First-principles data

Formula  Space group  Case  Functional  Result
cubic perovskite CdCsF3  Pm-3m, No. 221  ε_biax = +1% in the (111) plane  GGA-PBE  average volume per atom 19.1 Å³/atom
Hg3S2Se2Zn  I4/mmm, No. 139  -  PET-MAD-S 1.6 (machine-learned potential)  formation energy from the elements -0.22 eV/atom
AlCuNb2  Pmmm, No. 47  ε_biax = +2% in the (001) plane  r²SCAN  lowest optical-branch frequency at the BZ center (negative for an imaginary mode) 102.2 cm⁻¹
Al4CoNiRu2  Cmmm, No. 65  ε_biax = -3% in the (001) plane  DFT-LDA  electronic density of states near the Fermi level (within about 0.2 eV) 0.515 states/eV per atom
CdBi2Se4  -  sheet  r²SCAN  valence band maximum below the vacuum level 6.04 eV
Si2VZr  R-3m, No. 166  cell parameters taken from ZrTaSi2  PBE+SOC  electronic density of states near the Fermi level (within about 0.2 eV) 0.779 states/eV per atom; average electron speed at the Fermi level 2.773 10⁵ m/s
Ga3InSSe3  P3m1, No. 156  external pressure of 3 GPa  PBE+D3(BJ)  lowest optical-branch frequency at the BZ center (negative for an imaginary mode) 32.95 cm⁻¹
AlGa6Sb7  Imm2, No. 44  external pressure of 6 GPa  CHGNet 0.3.0 (machine-learned potential)  average volume per atom 26.8 Å³/atom